| Compound | Symmetry | System | Functional | Relative DMFT spectral weight of the magnetic ions at the poorer gap edge (taken as 0 for no gap or a gap set by a wide band) [%] |
|---|---|---|---|---|
| ZrNbFe2Co2AlSn | P-4m2 | double counting: fixed, bands: r2scan, kelvin: 600 | r2SCAN+DMFT at 600 K with a fixed double counting | 0.00 |
| Hg2Ni2O7 | Fd-3m | double counting: following, bands: pbesol, kelvin: 600 | PBEsol+DMFT at 600 K | 0.00 |
| YCrCoSi2 | P4/nmm | double counting: fixed, bands: r2scan, kelvin: 600 | r2SCAN+DMFT at 600 K with a fixed double counting | 0.00 |
| NiPd6InTe | C2/m | u: 7.2, double counting: fixed, bands: pbesol, kelvin: 600 | PBEsol+DMFT at 600 K with U = 7.2 eV and a fixed double counting | 0.00 |